Calculated properties

Calculations on an ordered monolayer of the thiol C6H6S (R-SH → RS* + H*, R = phenyl, H* on a surface anion) on clean rutile SnO₂(110) slab (surface density 3.11 molecules per nm², 2 in each cell) with r2SCAN+rVV10 on rev-vdW-DF2 geometries (remark: not checked against measurements; sensitive to the slab's thickness) yield a reaction energy per molecule relative to the uncoated surface and gas-phase molecules (negative = favorable) of -2.25 eV.